DFT results

| formula | case | theory | interatomic distance d_C–Al from the defect C, averaged over 3 adjacent Al atoms [Å] |
|---|---|---|---|
| aluminum nitride | C-Ga pair (CN–GaAl), charge state -1, C_3v symmetry | RPBE at r2SCAN's lattice | 1.889 |